DFT results

cubic Y2O3 (Ia-3), N–vacancy defect pair (N_O–V_Y), charge -3, spin 1/2, on the Y site with 6 O at a mean 2.28 Å, about C1 symmetry, nucleus: Y with 5 O at 2.12 to 2.40 Å and 1 N at 2.31 Å, 2.31 Å from the atom with the most spin | r2SCAN on HSE06 geometries (remark: the isotropic part lacks core polarization) | ⁸⁹Y isotropic hyperfine coupling constant: -1.16 MHz | anisotropic ⁸⁹Y hyperfine parameter b (A∥ = a + 2b): -2.03 MHz